Relaxed structures from a DFT study of Re on Si's site at the perfect screw dislocation in Si (Fd-3m)

They can include metastable forms and reference structures, such as a clean host or a free molecule. Learned potentials proposed many of the starting structures, and made any amorphous part.

The defect in the dipole's cell (ReSi575, net moment 1 μB), relaxed in r2SCAN:
576
Lattice="20.3435 -18.8596 1.9249 19.8426 18.8596 -1.9245 0 0 15.3992" pbc="T T T"
Si 28.891 9.803 -0.944
Si 13.277 8.987 -0.696
Si 26.663 9.046 -0.712
Si 13.276 6.627 -0.631
Si 15.502 9.779 -0.556
Si 24.413 13.001 -0.567
Si 17.762 5.879 -0.462
Si 24.44 5.918 -0.52
Si 19.972 9.039 -0.491
Si 22.196 9.84 -0.529
Si 15.499 12.137 -0.521
Si 22.188 12.198 -0.479
Si 19.982 6.682 -0.447
Si 17.72 12.935 -0.443
Si 17.791 3.525 -0.32
Si 17.695 15.29 -0.306
Si 19.909 16.103 -0.285
Si 13.568 -0.452 0.048
Si 15.732 0.368 -0.029
Si 39.054 0.381 0.025
Si 19.853 18.455 -0.034
Si 5.6 0.439 0.085
Si 28.781 0.481 0.213
Si 24.602 -3.513 0.361
Si 13.501 -2.812 0.36
Si 5.49 2.786 0.36
Si 34.532 3.46 0.398
Si 26.812 -2.716 0.507
Si 32.319 2.625 0.519
Si 11.317 -3.705 0.645
Si 7.72 3.514 0.606
Si 11.305 -6.026 0.723
Si 7.712 5.891 0.699
Si 29.128 -6.668 0.818
Si 30.018 6.645 0.861
Si 30.021 9.009 0.931
Si 9.925 6.665 1.042
Si 9.922 9.031 0.958
Si 9.054 -6.695 1.05
Si 31.356 -5.936 1.139
Si 27.787 5.925 1.205
Si 12.151 9.791 1.186
Si 31.295 -3.583 1.33
Si 12.204 2.683 1.346
Si 27.795 3.579 1.301
Si 14.406 5.856 1.34
Si 25.549 9.836 1.251
Si 25.546 12.203 1.308
Si 6.762 -2.668 1.383
Si 16.631 6.651 1.437
Si 23.326 6.7 1.414
Si 16.623 9.008 1.386
Si 23.319 9.058 1.379
Si 18.845 9.807 1.432
Si 14.373 12.924 1.389
Si 4.545 -3.494 1.506
Si 25.574 2.772 1.542
Si 14.423 3.496 1.489
Si 21.105 5.901 1.485
Si 18.836 12.163 1.476
Si 21.056 12.965 1.469
Si 33.542 -2.823 1.56
Si 10.286 -0.55 1.604
Si 18.916 2.735 1.639
Si 21.129 3.544 1.62
Si 21.026 15.32 1.61
Si 33.434 -0.482 1.845
Si 23.337 -0.393 1.919
Si 35.672 0.346 1.938
Si 2.2 0.415 1.913
Si 12.403 0.357 1.882
Si 18.985 0.384 1.905
Si 25.505 0.42 1.852
Si 16.778 -0.431 1.954
Si 6.678 -0.341 2.031
Si 19.16 -16.125 2.19
Si 21.372 -15.307 2.208
Si 21.27 -3.545 2.202
Si 16.828 -2.785 2.184
Si 23.481 -2.737 2.242
Si 21.352 -12.951 2.335
Si 19.083 -6.705 2.335
Si 21.3 -5.899 2.341
Si 14.616 -3.592 2.29
Si 35.654 2.693 2.279
Si 4.368 3.581 2.285
Si 16.881 -12.227 2.379
Si 23.571 -12.143 2.406
Si 16.873 -9.868 2.427
Si 23.57 -9.784 2.434
Si 19.094 -9.062 2.381
Si 14.628 -5.949 2.421
Si 14.659 -13.037 2.472
Si 25.792 -6.607 2.489
Si 28.117 -3.428 2.5
Si 10.153 -2.776 2.513
Si 12.411 -9.103 2.629
Si 25.79 -8.967 2.564
Si 12.414 -6.751 2.634
Si 31.163 3.424 2.561
Si 28.024 -5.812 2.67
Si 8.815 2.871 2.652
Si 31.146 5.804 2.708
Si 28.874 0.198 2.774
Re 30.124 -2.147 2.855
Si 8.712 0.564 2.931
Si 28.894 9.815 2.908
Si 7.934 -5.874 3.041
Si 11.058 5.859 3.034
Si 32.49 -6.708 3.097
Si 28.979 2.611 3.096
Si 7.946 -3.503 3.158
Si 11.061 3.491 3.178
Si 13.279 6.651 3.223
Si 26.674 6.683 3.166
Si 13.27 9.018 3.151
Si 26.669 9.048 3.15
Si 24.445 5.917 3.334
Si 15.5 9.791 3.292
Si 22.192 9.834 3.317
Si 15.491 12.148 3.324
Si 24.41 12.992 3.27
Si 17.756 5.872 3.385
Si 19.977 6.676 3.398
Si 19.97 9.033 3.355
Si 22.186 12.191 3.367
Si 17.713 12.943 3.407
Si 34.701 -3.58 3.466
Si 3.394 -2.722 3.488
Si 15.562 2.703 3.471
Si 17.78 3.515 3.524
Si 24.464 3.562 3.463
Si 17.689 15.3 3.546
Si 36.917 -2.783 3.559
Si 22.25 2.76 3.565
Si 19.903 16.107 3.569
Si 26.757 -0.389 3.727
Si 3.245 -0.38 3.827
Si 36.874 -0.431 3.801
Si 15.603 0.359 3.828
Si 22.295 0.409 3.831
Si 39.083 0.384 3.846
Si 19.837 18.457 3.838
Si 13.378 -0.459 3.929
Si 20.102 -0.406 3.857
Si 5.409 0.438 3.901
Si 32.521 0.373 3.922
Si 22.502 -16.093 4.105
Si 18.03 -15.352 4.148
Si 17.947 -3.573 4.124
Si 20.159 -2.759 4.099
Si 24.652 -3.511 4.212
Si 13.487 -2.805 4.208
Si 5.478 2.799 4.21
Si 18.007 -12.995 4.282
Si 24.696 -12.922 4.333
Si 20.227 -12.185 4.269
Si 20.219 -9.828 4.307
Si 22.441 -9.023 4.345
Si 15.75 -6.735 4.333
Si 22.432 -6.666 4.289
Si 17.968 -5.929 4.255
Si 26.886 -2.701 4.323
Si 34.535 3.489 4.271
Si 13.533 -12.267 4.444
Si 15.752 -9.094 4.368
Si 24.654 -5.863 4.379
Si 32.31 2.7 4.423
Si 26.917 -12.13 4.499
Si 13.533 -9.908 4.506
Si 26.92 -9.769 4.506
Si 11.256 -3.531 4.459
Si 7.662 3.695 4.49
Si 29.151 -6.623 4.647
Si 11.264 -5.908 4.558
Si 30.472 -0.508 4.571
Si 7.674 6.017 4.56
Si 29.146 -8.995 4.743
Si 30.022 6.625 4.696
Si 31.238 -3.356 4.768
Si 30.02 8.994 4.769
Si 9.927 9.058 4.795
Si 9.05 -6.679 4.906
Si 31.348 -5.77 4.902
Si 9.924 6.693 4.88
Si 27.822 5.814 5.024
Si 12.136 9.867 5.011
Si 27.848 3.415 5.112
Si 25.535 9.856 5.091
Si 6.771 -2.699 5.202
Si 12.213 2.653 5.223
Si 14.405 5.843 5.183
Si 16.622 9.006 5.231
Si 23.314 9.058 5.226
Si 25.532 12.213 5.158
Si 14.365 12.943 5.233
Si 4.551 -3.509 5.343
Si 14.431 3.478 5.341
Si 21.098 5.903 5.332
Si 16.63 6.647 5.285
Si 23.319 6.701 5.26
Si 18.847 9.807 5.279
Si 18.84 12.164 5.32
Si 21.062 12.969 5.315
Si 33.525 -2.781 5.358
Si 25.594 2.765 5.386
Si 8.691 0.536 5.452
Si 18.907 2.736 5.482
Si 21.121 3.548 5.463
Si 21.037 15.326 5.455
Si 6.574 -0.373 5.734
Si 33.694 -0.442 5.747
Si 18.967 0.384 5.727
Si 25.695 0.427 5.668
Si 16.776 -0.434 5.755
Si 23.467 -0.384 5.76
Si 2.2 0.413 5.811
Si 35.851 0.378 5.793
Si 12.299 0.326 5.875
Si 19.171 -16.125 6.033
Si 16.821 -2.786 6.023
Si 21.383 -15.314 6.052
Si 14.611 -3.598 6.134
Si 21.299 -3.534 6.051
Si 23.523 -2.727 6.09
Si 35.692 2.714 6.127
Si 4.362 3.575 6.141
Si 21.359 -12.957 6.182
Si 16.888 -12.213 6.232
Si 19.1 -9.052 6.232
Si 19.092 -6.695 6.188
Si 21.312 -5.889 6.193
Si 14.666 -13.015 6.336
Si 23.578 -12.151 6.255
Si 16.879 -9.856 6.278
Si 23.57 -9.794 6.283
Si 25.791 -6.643 6.343
Si 14.627 -5.954 6.261
Si 12.405 -9.102 6.449
Si 25.796 -9.006 6.411
Si 12.405 -6.742 6.434
Si 28.016 -3.479 6.384
Si 8.823 2.762 6.357
Si 28.016 -5.847 6.521
Si 10.16 -2.885 6.505
Si 31.129 3.478 6.47
Si 31.14 5.846 6.572
Si 28.892 9.801 6.747
Si 10.265 -0.578 6.78
Si 32.462 -6.605 6.903
Si 7.917 -5.87 6.897
Si 30.283 -2.867 6.869
Si 11.041 5.862 6.87
Si 7.914 -3.503 7.036
Si 30.412 -0.543 6.962
Si 11.03 3.491 6.996
Si 13.27 6.648 7.047
Si 26.666 6.688 6.95
Si 13.265 9.016 6.964
Si 26.663 9.045 6.962
Si 28.917 2.753 7.111
Si 15.495 9.788 7.134
Si 24.412 13 7.129
Si 17.762 5.88 7.234
Si 24.443 5.915 7.171
Si 19.982 6.682 7.249
Si 19.972 9.039 7.206
Si 22.196 9.84 7.167
Si 15.491 12.146 7.162
Si 22.188 12.199 7.218
Si 34.676 -3.566 7.278
Si 3.413 -2.725 7.33
Si 15.579 2.71 7.327
Si 24.46 3.561 7.301
Si 17.714 12.938 7.25
Si 36.9 -2.777 7.407
Si 22.244 2.76 7.401
Si 17.791 3.525 7.376
Si 17.688 15.292 7.384
Si 19.904 16.102 7.412
Si 22.288 0.407 7.631
Si 13.568 -0.452 7.746
Si 3.375 -0.38 7.685
Si 20.079 -0.405 7.681
Si 26.666 -0.379 7.721
Si 36.889 -0.431 7.701
Si 15.731 0.367 7.667
Si 32.477 0.35 7.661
Si 39.075 0.387 7.72
Si 19.858 18.453 7.667
Si 5.599 0.439 7.783
Si 20.158 -2.756 7.938
Si 22.495 -16.093 7.965
Si 18.056 -15.332 7.994
Si 17.943 -3.565 7.967
Si 18.022 -12.98 8.13
Si 20.239 -12.176 8.115
Si 22.438 -6.662 8.141
Si 17.964 -5.921 8.103
Si 24.647 -3.504 8.082
Si 13.5 -2.813 8.057
Si 28.751 0.57 8.103
Si 5.49 2.785 8.058
Si 34.544 3.485 8.109
Si 24.694 -12.928 8.192
Si 20.227 -9.822 8.155
Si 15.752 -9.083 8.218
Si 22.447 -9.018 8.193
Si 15.744 -6.726 8.183
Si 24.661 -5.861 8.228
Si 26.869 -2.701 8.226
Si 13.529 -12.232 8.3
Si 11.316 -3.706 8.342
Si 32.328 2.672 8.25
Si 7.72 3.512 8.304
Si 26.908 -12.124 8.398
Si 13.525 -9.868 8.355
Si 26.91 -9.772 8.386
Si 11.304 -6.027 8.419
Si 7.712 5.887 8.396
Si 29.143 -6.656 8.515
Si 29.144 -9.021 8.601
Si 30.016 6.668 8.56
Si 30.023 9.026 8.628
Si 9.054 -6.697 8.745
Si 9.925 6.66 8.738
Si 9.923 9.024 8.653
Si 31.361 -5.887 8.848
Si 31.361 -3.522 8.942
Si 27.764 6.006 8.884
Si 12.159 9.769 8.87
Si 25.551 9.831 8.938
Si 12.202 2.685 9.042
Si 27.75 3.691 8.969
Si 14.402 5.865 9.024
Si 25.547 12.199 9.001
Si 6.761 -2.669 9.082
Si 16.629 6.653 9.131
Si 23.327 6.701 9.106
Si 16.619 9.011 9.078
Si 23.32 9.058 9.074
Si 18.843 9.808 9.128
Si 14.379 12.913 9.087
Si 4.542 -3.495 9.205
Si 33.589 -2.799 9.234
Si 25.567 2.791 9.24
Si 14.421 3.501 9.18
Si 21.105 5.901 9.18
Si 18.832 12.164 9.172
Si 21.053 12.964 9.166
Si 10.285 -0.551 9.302
Si 18.915 2.737 9.334
Si 21.129 3.545 9.313
Si 21.02 15.318 9.31
Si 25.494 0.432 9.55
Si 33.533 -0.459 9.575
Si 23.33 -0.383 9.618
Si 2.204 0.412 9.614
Si 12.403 0.359 9.579
Si 18.984 0.387 9.599
Si 35.741 0.363 9.641
Si 16.777 -0.428 9.651
Si 6.676 -0.343 9.731
Si 19.168 -16.121 9.89
Si 21.378 -15.306 9.907
Si 21.275 -3.54 9.9
Si 16.828 -2.782 9.878
Si 23.485 -2.725 9.941
Si 21.353 -12.95 10.034
Si 19.087 -6.699 10.034
Si 21.305 -5.893 10.04
Si 14.617 -3.589 9.986
Si 35.671 2.707 9.981
Si 4.366 3.573 9.985
Si 16.891 -12.214 10.079
Si 23.571 -12.147 10.106
Si 16.879 -9.858 10.126
Si 23.567 -9.789 10.135
Si 19.1 -9.055 10.08
Si 14.629 -5.944 10.119
Si 14.669 -13.016 10.176
Si 25.789 -6.625 10.2
Si 10.153 -2.776 10.211
Si 12.414 -9.092 10.328
Si 25.786 -8.981 10.267
Si 12.415 -6.744 10.332
Si 28.038 -3.491 10.269
Si 31.16 3.49 10.284
Si 28.026 -5.859 10.383
Si 8.814 2.868 10.351
Si 31.156 5.852 10.411
Si 8.71 0.561 10.631
Si 28.779 0.584 10.575
Si 28.893 9.824 10.609
Si 7.935 -5.875 10.737
Si 11.058 5.855 10.733
Si 32.508 -6.742 10.775
Si 28.908 2.887 10.815
Si 13.277 8.999 10.846
Si 7.945 -3.504 10.856
Si 30.248 -2.77 10.893
Si 11.061 3.488 10.877
Si 13.283 6.639 10.918
Si 26.661 6.715 10.87
Si 26.663 9.069 10.853
Si 24.438 5.93 11.034
Si 15.502 9.783 10.993
Si 22.193 9.832 11.015
Si 15.495 12.139 11.026
Si 24.412 12.983 10.969
Si 17.755 5.874 11.081
Si 19.978 6.676 11.095
Si 19.969 9.033 11.053
Si 22.186 12.19 11.065
Si 17.715 12.94 11.109
Si 34.709 -3.594 11.153
Si 3.39 -2.727 11.189
Si 15.561 2.709 11.167
Si 17.78 3.517 11.221
Si 24.454 3.577 11.161
Si 36.922 -2.787 11.259
Si 22.243 2.768 11.263
Si 17.683 15.295 11.252
Si 19.898 16.104 11.273
Si 26.747 -0.34 11.434
Si 3.243 -0.385 11.53
Si 36.897 -0.436 11.511
Si 15.602 0.364 11.525
Si 22.282 0.418 11.528
Si 19.835 18.453 11.548
Si 13.378 -0.456 11.628
Si 20.094 -0.401 11.555
Si 5.407 0.433 11.604
Si 32.509 0.357 11.586
Si 39.098 0.382 11.551
Si 22.501 -16.097 11.806
Si 18.043 -15.342 11.849
Si 17.942 -3.569 11.819
Si 20.151 -2.754 11.792
Si 30.388 -0.559 11.827
Si 24.628 -3.489 11.926
Si 13.488 -2.802 11.906
Si 5.475 2.793 11.911
Si 18.014 -12.986 11.983
Si 24.69 -12.933 12.033
Si 20.233 -12.179 11.969
Si 20.222 -9.822 12.007
Si 22.444 -9.018 12.045
Si 15.753 -6.726 12.032
Si 22.434 -6.659 11.99
Si 17.97 -5.924 11.953
Si 26.847 -2.669 12.047
Si 34.529 3.487 11.965
Si 13.544 -12.24 12.146
Si 15.759 -9.083 12.067
Si 24.656 -5.851 12.08
Si 32.308 2.679 12.109
Si 26.912 -12.149 12.2
Si 13.541 -9.888 12.207
Si 26.909 -9.795 12.208
Si 11.257 -3.528 12.158
Si 7.659 3.685 12.192
Si 11.265 -5.903 12.257
Si 7.67 6.005 12.263
Si 29.137 -9.041 12.449
Si 29.141 -6.684 12.371
Si 30.021 6.649 12.403
Si 9.926 9.031 12.507
Si 30.021 9.011 12.474
Si 9.05 -6.672 12.607
Si 9.921 6.672 12.586
Si 31.395 -6.023 12.684
Si 12.158 9.774 12.746
Si 31.403 -3.708 12.773
Si 27.804 5.887 12.751
Si 25.536 9.854 12.805
Si 6.771 -2.702 12.902
Si 12.214 2.653 12.924
Si 27.809 3.518 12.851
Si 14.406 5.843 12.888
Si 16.624 9.003 12.934
Si 23.313 9.061 12.929
Si 25.533 12.211 12.864
Si 14.376 12.913 12.948
Si 4.551 -3.515 13.042
Si 14.432 3.478 13.043
Si 21.097 5.906 13.034
Si 16.631 6.644 12.986
Si 23.317 6.705 12.964
Si 18.849 9.805 12.98
Si 18.842 12.162 13.022
Si 21.064 12.967 13.015
Si 33.585 -2.817 13.083
Si 25.578 2.788 13.089
Si 8.691 0.532 13.153
Si 18.906 2.739 13.183
Si 21.12 3.551 13.166
Si 21.038 15.324 13.156
Si 33.665 -0.462 13.417
Si 6.574 -0.376 13.435
Si 18.965 0.387 13.429
Si 25.667 0.447 13.368
Si 16.774 -0.43 13.454
Si 23.445 -0.373 13.459
Si 2.199 0.41 13.517
Si 35.831 0.355 13.486
Si 12.3 0.326 13.575
Si 19.174 -16.127 13.734
Si 21.27 -3.532 13.748
Si 16.82 -2.782 13.722
Si 21.384 -15.316 13.753
Si 14.611 -3.594 13.833
Si 23.48 -2.718 13.788
Si 35.683 2.696 13.818
Si 4.36 3.572 13.842
Si 21.357 -12.96 13.883
Si 16.887 -12.213 13.931
Si 19.099 -9.052 13.932
Si 19.087 -6.696 13.887
Si 21.305 -5.888 13.891
Si 14.666 -13.017 14.034
Si 23.575 -12.156 13.956
Si 16.878 -9.856 13.979
Si 23.564 -9.8 13.984
Si 25.779 -6.656 14.041
Si 14.629 -5.949 13.961
Si 25.79 -9.017 14.11
Si 12.407 -6.735 14.135
Si 27.986 -3.505 14.083
Si 8.823 2.758 14.059
Si 31.13 3.468 14.15
Si 12.408 -9.092 14.151
Si 28.001 -5.87 14.222
Si 10.162 -2.885 14.205
Si 30.371 -0.618 14.327
Si 31.138 5.838 14.266
Si 10.267 -0.579 14.481
Si 7.917 -5.87 14.6
Si 30.231 -2.916 14.627
Si 11.042 5.855 14.578
Si 32.503 -6.737 14.666
Si 7.915 -3.503 14.737
Si 11.03 3.485 14.7
Si 26.667 6.688 14.695
Si 28.925 2.731 14.78
Si 34.682 -3.595 15.018
Si 3.415 -2.727 15.03
Si 15.579 2.711 15.03
Si 24.456 3.565 15.012
Si 36.899 -2.787 15.126
Si 22.241 2.763 15.108
Si 32.383 0.299 15.283
Si 22.282 0.41 15.339
Si 3.377 -0.382 15.387
Si 20.075 -0.404 15.385
Si 26.642 -0.394 15.401
Si 36.86 -0.438 15.407
Si 20.147 -2.756 15.643
Si 22.493 -16.095 15.668
Si 18.048 -15.342 15.692
Si 17.936 -3.565 15.669
Si 18.016 -12.989 15.829
Si 20.233 -12.183 15.815
Si 22.427 -6.668 15.838
Si 17.961 -5.923 15.803
Si 24.691 -12.931 15.893
Si 20.221 -9.828 15.855
Si 15.75 -9.086 15.918
Si 22.441 -9.023 15.892
Si 15.742 -6.728 15.884
Si 24.645 -5.866 15.921
Si 13.527 -12.238 15.997
Si 26.905 -12.129 16.099
Si 13.523 -9.872 16.055
Si 26.905 -9.779 16.085
Si 29.137 -9.032 16.303
